DFT results

pristine (0001) facet of Ru, ordered monolayer of the phosphonic acid C2H7O3P (R-PO(OH)2 → RPO3H* + ½ H2, R = ethyl), grafting density 3.17 molecules/nm², 1 per simulation cell by r²SCAN+rVV10 on rev-vdW-DF2 geometries (remark: this kind of calculation missed its lab check; such changes were mostly too negative) → change in work function on coating -2.34 eV
Al2O3(0001) (α phase, clean surface), ordered monolayer of the amine C12H27N (R-NH2 → RNH2*, R = dodecyl), grafting density 5.11 molecules/nm², 1 per simulation cell by rev-vdW-DF2 (remark: this kind of calculation missed its lab check; such changes were mostly too negative) → change in work function on coating (the step in the vacuum level, with no band bending) -3.68 eV
bare Mo(110), ordered monolayer of the thiol C18H38S (R-SH → RS* + ½ H2, R = octadecyl), 3.58 molecules per nm², 1 per cell by BEEF-vdW on rev-vdW-DF2 geometries (remark: this kind of calculation missed its lab check; such changes were mostly too negative) → change in work function on coating -1.47 eV
pristine (110) facet of W, ordered monolayer of the amine C6H7N (R-NH2 → RNH2*, R = phenyl), grafting density 4.04 molecules/nm², 2 per simulation cell by rev-vdW-DF2 (remark: this kind of calculation missed its lab check; such changes were mostly too negative) → change in work function on coating -2.13 eV
clean (-111) surface of monoclinic HfO2, ordered monolayer of the thiol C12H23F3S (R-SH → RS* + H*, R = 12,12,12-trifluorododecyl, H* on a surface anion), grafting density 4.58 molecules/nm², 2 per simulation cell by rev-vdW-DF2 (remark: this kind of calculation missed its lab check; such changes were mostly too negative; protons moved, so the layer isn't quite the equation's product) → change in work function on coating (the step in the vacuum level, with no band bending) 1.68 eV
bare Cu(111), ordered monolayer of the alkyne C8H6 (R-C≡CH → RCC* + ½ H2, R = phenyl), 3.64 molecules per nm², 1 per cell by BEEF-vdW on rev-vdW-DF2 geometries (remark: this kind of calculation missed its lab check; such changes were mostly too negative) → change in work function on coating -1.43 eV
bare Co(0001), ordered monolayer of the alkyne C10H18 (R-C≡CH → RCC* + ½ H2, R = octyl), 4.76 molecules per nm², 1 per cell by BEEF-vdW on rev-vdW-DF2 geometries (remark: this kind of calculation missed its lab check; such changes were mostly too negative) → change in work function on coating -1.17 eV
bare anatase TiO2(101), ordered monolayer of the alcohol C18H38O (R-OH → RO* + H*, R = octadecyl, H* on a surface anion), 3.45 molecules per nm², 2 per cell by rev-vdW-DF2 (remark: this kind of calculation missed its lab check; such changes were mostly too negative; protons moved, so the layer isn't quite the equation's product) → change in work function on coating (the step in the vacuum level, with no band bending) -1.72 eV
unfunctionalized Cu2O(111), ordered monolayer of the phosphonic acid C7H9O3P (R-PO(OH)2 → RPO3H* + H*, R = benzyl, H* on a surface anion), grafting density 3.23 molecules/nm², 1 per simulation cell by optB88-vdW on rev-vdW-DF2 geometries (remark: this kind of calculation missed its lab check; such changes were mostly too negative; a non-stoichiometric surface may be more stable; includes a rearrangement of the surface) → change in work function on coating (the step in the vacuum level, with no band bending) -1.00 eV
H-terminated Si(111) (one H per surface Si atom), ordered monolayer of the alkene C14H28 (Si-H* + R-CH=CH2 → Si-CH2CH2R*, R = dodecyl), grafting density 3.13 molecules/nm², 2 per simulation cell by rev-vdW-DF2 (remark: this kind of calculation missed its lab check; such changes were mostly too negative) → change in work function on coating (the step in the vacuum level, with no band bending) -0.67 eV